DFT results

[DFT (r2SCAN)] Zr5Si3 (I4/mcm): vF (rms) = 3.12 10⁵ m/s